| crystal | space group | case | functional | remark | result |
|---|---|---|---|---|---|
| c-In₂O₃ | - | O-site P (P_O), q = +5, P relaxed off-site to a vacancy–interstitial-like geometry, no electron–phonon scattering, defect density 1e20 cm⁻³ | r²SCAN + T-matrix and Boltzmann transport | this method missed its lab check on dopants that give free carriers; the defect's scattering is probably a little low; may not be converged in the phonon mesh; rough, as an atom is too loosely held to be harmonic | κL at 200 K 6.70 W/mK; κL at 400 K 4.76 W/mK; κL at 600 K 3.85 W/mK |
| organosilicate glass (SiCOH) with CH3/Si = 1/3 (Si₃₀C₁₀O₅₅H₃₀ model) | - | one Xe atom, most stable site in a single supercell, center 2.61 Å from the nearest unperturbed host atom, shortest guest–host distance d(Xe–H) = 2.98 Å, static | r²SCAN+rVV10 | the glass is a bond-switching model | highest harmonic vibrational wavenumber of the guest in the rigid glass 50 cm⁻¹; 2nd highest guest harmonic frequency in the frozen-host approximation 40 cm⁻¹; 3rd highest guest harmonic frequency in the frozen-host approximation 30 cm⁻¹ |
| (100) surface of Pca2_1 HfO₂ | - | polar axis c, with water at a chemical potential of -1.0 eV from a free molecule's energy at 0 K, lowest termination found | r²SCAN+rVV10 | this method missed its lab check | surface energy 1.22 J/m² |
| CH₄ on an a-SiO₂ surface with an OH density of 4.1 nm⁻² | - | 0.69 intact molecules per nm² | ωB97M-V//r²SCAN+rVV10 | the same calculation in r2SCAN+rVV10 missed its lab check; one small patch, and a learned potential made the glass; the surface is metastable, as it has a lower form | adsorption energy (negative if bound) -0.22 eV |
| tetragonal SrTiO₃ | - | vacancy on the Ti sublattice neighboring a vacancy on the O sublattice (V_Ti–V_O), charge -1, spin 1/2, on the O site with 4 Sr and 2 Ti at a mean 2.49 Å, about C1 symmetry, nucleus: Sr with 11 O at 2.51 to 2.84 Å, 2.51 Å from the atom with the most spin | HSE06 | this charge is never the stable one; some of the distortion may be the host's own; the isotropic part lacks core polarization | isotropic hyperfine interaction constant A_iso for ⁸⁷Sr 2.69 MHz; ⁸⁷Sr anisotropic hyperfine coupling b (A∥ = a + 2b) -0.20 MHz |
| orthorhombic perovskite PbZrO₃ | Pbam | Zr-site Ti (Ti_Zr) | DD-RSH-CAM | this charge state isn't settled | shortest Ti–O separation, defect charge +2 1.79 Å; Ti off-site displacement, q = +2 0.19 Å; shortest Ti–O separation, defect charge 0 1.79 Å; Ti off-site displacement, q = 0 0.16 Å; shortest Ti–O separation, defect charge -1 1.96 Å; Ti off-site displacement, q = -1 0.04 Å |
| H interstitial in amorphous InGaZnO₄ (cooling rate 3 K/ps) | - | site mean | HISS + transition-state theory with r²SCAN prefactors | a learned potential made the glass; not checked against measurements; only 11 of 32 sites gave a value; in r2SCAN it would probably ionise first at some sites; a larger cell would probably lower r2SCAN's barrier at most sites | log10(k/s⁻¹) for the lowest-barrier M–H → hydroxyl conversion at 100 °C, q = -1 -3.8; log10(k/s⁻¹) for the lowest-barrier M–H → hydroxyl conversion at 250 °C, q = -1 1.1; log10(k/s⁻¹) for the lowest-barrier M–H → hydroxyl conversion at 400 °C, q = -1 3.8 |
| amorphous MoO3 with 4.1 OH per nm² (a model of molybdenum's native oxide) | - | full inhibitor layer of butanal (bound by butanal → C4H8O*), 1.46 nm² cell, 4.8 molecules per nm² | optB88-vdW//r²SCAN+rVV10 | r2SCAN+rVV10 missed its lab check on layers' densities and losses; one patch of a glass that a learned potential made; some protons have moved; this layer may not form | average energy change of the reaction per molecule -0.67 eV; re-adsorption reaction energy of the least strongly bound molecule -0.64 eV |